Simulation summary

Rb4Fe2S5 (P-1, #2); DFT (PBE); net magnetic moment μ 0.00 μ_B/atom
MgCo2O3 (C2/m, #12); r2SCAN+U; net magnetic moment μ 0.50 μ_B/atom
Mn3PtGe (P2_13, #198); DFT (r2SCAN); net magnetic moment μ 2.40 μ_B/atom
PbMnO3 (P4mm); r2SCANh; net magnetic moment μ 0.60 μ_B/atom
Er3Au (P4_2/n, #86); DFT (r2SCAN) (remark: 4f moments left out; the magnetic order is undecided); net magnetic moment μ 0.09 μ_B/atom
BaSr3Nb2Mo2O12 (R32); DFT (r2SCAN); net magnetic moment μ 0.00 μ_B/atom
BaRh2Zn3 (Cmcm); DFT (r2SCAN); net magnetic moment μ 0.00 μ_B/atom
SrCrHO2 (Pmma); DFT (r2SCAN); net magnetic moment μ 0.00 μ_B/atom